Mg3Au2Zn (space group Cmmm), -3% uniaxial strain along [010] by PBEsol → volume 17 Å3/atom